DFT results

1. V₄SiSb₂ (C2/c, monoclinic): DFT-PBEsol density of states within about 0.4 eV of the Fermi level 0.844 states/eV per atom
2. ZrCoC (P6̄2m, hexagonal), neutral V(Co) defect, cell size N_atoms = 27: BEEF-vdW density of states within about 0.4 eV of the Fermi level 0.446 states/eV per atom, spin polarisation near the Fermi level -9.58 %, net spin moment of the cell 7.597 μB, largest spin moment on one atom 1.014 μB